Simulation summary

## Ru$_{2}$SnHfBa$_{4}$O$_{12}$ (space group R$\bar{3}$m)
N12 results
remark: doubtful: it includes the strain energy of another functional's geometry
E$_{form}$: -2.2 eV per atom

## SrBaH$_{2}$Br$_{4}$ (space group Pm)
RPA@r²SCAN results
E$_{form}$: -1.9 eV per atom

## Co$_{4}$Fe (space group I4/m)
PBEsol results
E$_{form}$: 0.1 eV per atom

## Ga$_{4}$PtPd$_{3}$La$_{3}$ (space group Imm2)
PBEsol results
E$_{form}$: -0.8 eV per atom

## Zn$_{2}$Ag$_{6}$Au (space group C2/m)
PET-OMat-S (machine-learned potential) results
E$_{form}$: -0.1 eV per atom

## YGe$_{2}$NbO$_{6}$ (space group Amm2)
SOGGA results
remark: doubtful: it includes the strain energy of another functional's geometry
E$_{form}$: -2.2 eV per atom

## hexagonal GaYO$_{3}$ (space group P6$_{3}$cm)
LDA results
remark: doubtful: it includes the strain energy of another functional's geometry
E$_{form}$: -3.2 eV per atom

## MnTiSb (space group P4/nmm)
r2SCAN results
remark: doubtful: it includes the strain energy of another functional's geometry
E$_{form}$: -0.2 eV per atom

## AgPdSc (space group Cmcm)
r2SCAN results
E$_{form}$: -0.6 eV per atom

## Ti$_{2}$Hf$_{3}$S$_{5}$Se$_{5}$ (space group Cm)
SevenNet-0 (machine-learned potential) results
remark: doubtful: it includes the strain energy of another functional's geometry
E$_{form}$: -1.3 eV per atom

## Ir$_{3}$Co$_{5}$RhTi$_{3}$ (space group P2/m)
HSE06 results
E$_{form}$: -0.3 eV per atom

## Zn$_{3}$NiZr (space group P2$_{1}$/m)
HSE06 results
remark: doubtful: it includes the strain energy of another functional's geometry
E$_{form}$: -0.2 eV per atom

## Ti$_{3}$Zr$_{3}$GeSi$_{2}$ (space group P$\bar{6}$2m)
r2SCAN results
E$_{form}$: -0.8 eV per atom

## In$_{2}$TiZr$_{3}$Hf$_{2}$ (space group Fmmm)
PET-OMat-S (machine-learned potential) results
E$_{form}$: -0.2 eV per atom

## CaAsSe$_{3}$ (space group P1)
PET-MAD-S 1.6 (machine-learned potential) results
E$_{form}$: -0.9 eV per atom

## Cu$_{2}$Y$_{2}$Te (space group P$\bar{6}$m2)
HSE06 results
E$_{form}$: -0.8 eV per atom